1. CNOF5 (P1): G0W0 with the Bethe-Salpeter equation (from r2SCAN) calculated Eg^opt (G0W0+BSE) 3.03 eV, lowest direct exciton energy (G0W0+BSE) 3.03 eV, calculated binding energy of the exciton associated with the optical gap 6.34 eV
2. RbCl3 (I4/mcm): G0W0 with the Bethe-Salpeter equation (from r2SCAN) calculated Eg^opt (G0W0+BSE) 3.04 eV, lowest direct exciton energy (G0W0+BSE) 3.04 eV, calculated binding energy of the exciton associated with the optical gap 2.05 eV